With HSE06 on r2SCAN+rVV10 geometries, we obtain for AlN:Y (16.7 cat%), layered hexagonal structure with the layers fixed flat (clamped to the wurtzite phase's (0001) plane at -3% biaxial strain, one quasi-random Al40Y8N48 cell) (remark: not checked against measurements) a VBM relative to the wurtzite film's VBM (anion-aligned) of 0.65 eV and a ΔEc (conduction-band edge minus that of the wurtzite film, anion-referenced) of -1.090 eV.
With HSE06 on r2SCAN+rVV10 geometries, we obtain for AlN:Lu (8.33 cat%), layered hexagonal structure with the layers fixed flat (clamped to the wurtzite phase's (0001) plane at -2% biaxial strain, one quasi-random Al44Lu4N48 cell) (remark: not checked against measurements) a VBM relative to the wurtzite film's VBM (anion-aligned) of 1.39 eV and a ΔEc (conduction-band edge minus that of the wurtzite film, anion-referenced) of 0.13 eV.
Calculations on AlN:Gd (8.33 cat%), layered hexagonal structure with the layers fixed flat (clamped to the wurtzite phase's (0001) plane at +1% biaxial strain, one quasi-random Al44Gd4N48 cell) with HSE06 on r2SCAN+rVV10 geometries (remark: not checked against measurements; 4f levels left out) yield a VBM relative to the wurtzite film's VBM (anion-aligned) of 1.17 eV and a ΔEc (conduction-band edge minus that of the wurtzite film, anion-referenced) of 0.01 eV.
With HSE06 on r2SCAN+rVV10 geometries, we obtain for AlN with dual cation substitution by Ca (8.33%) and Si (8.33%) in the layered-hexagonal (h-BN-type) phase, layers held planar (clamped to the wurtzite phase's (0001) plane at +1% biaxial strain, one quasi-random Al40Ca4Si4N48 cell) (remark: not checked against measurements) a VBM relative to the wurtzite film's VBM (anion-aligned) of 0.78 eV and a ΔEc (conduction-band edge minus that of the wurtzite film, anion-referenced) of 0.73 eV.